Calculated properties

| crystal | system | method | remark | result |
|---|---|---|---|---|
| Si(100)-(2×1) slab with one NH2 at the same end of every dimer in a row and one H at the opposite end | surface Si atom (bonded to H and 2 Si, and to C of the adsorbate; 1.6 Å below the adsorbate-free surface's top heavy atom) beside reacted HCOOH (inserted into a surface Si-Si bond), adsorbed at an areal density of 0.85/nm² | PBEsol ΔSCF on r²SCAN+rVV10 geometries | other products may be lower | core-level Si 2p3/2 binding energy (from the vacuum level of the adsorbate-free surface, calibrated to one measured line) 103.88 eV; core-level Si 2p3/2 binding-energy shift (relative to the substrate's own line) 0.49 eV |
| α-cristobalite SiO2(101) slab with single (Q3) silanols at a coverage of 4.9 nm⁻² | Si atom (in H5O3Si2; bonded to 3 H and Si) of the adsorbed product of the step O-SiH2(SiH3)* + O3 → O-SiH(SiH3)(OOOH)* (earlier: Si3H8 binds at O-H and loses SiH3 as SiH4), adsorbed at an areal density of 0.61/nm² | r²SCAN ΔSCF on r²SCAN+rVV10 geometries | its lab check passed, but had no case like this; the product may have lower forms | core-level Si 2p3/2 binding energy (from the vacuum level of the adsorbate-free surface, calibrated to one measured line) 105.99 eV; core-level Si 2p3/2 binding-energy shift (relative to the substrate's own line) -2.66 eV; initial-state part of the Si 2p3/2 shift (relative to the substrate's own line) -2.14 eV; final-state (screening) part of the Si 2p3/2 shift (relative to the substrate's own line) -0.52 eV |